Calculated properties

Task: estimate the HSE06-D3(BJ)//r²SCAN+rVV10 result for Mo(CO)6 adsorbed on a full inhibitor layer of methanethiol (bound by MeSH + OH* → CH3S* + H2O; 4.5 per nm²), less one molecule per cell, on amorphous Al2O3 surface bearing 7.2 OH groups per nm² (lateral cell area: 1.11 nm²) (remark: not checked against measurements; includes a rearrangement of the surface; one patch of a glass that a learned potential made; the slab has a lower form).
Answer: molecular ΔE_ads (negative for binding) -0.84 eV

Task: estimate the optB88-vdW//r²SCAN+rVV10 result for tricarbonyl(trimethylenemethane)ruthenium adsorbed on α-cristobalite SiO2(101) with 4.9 Si-H per nm² (1.63 nm² cell) (remark: not checked against measurements).
Answer: molecular ΔE_ads (negative for binding) -0.55 eV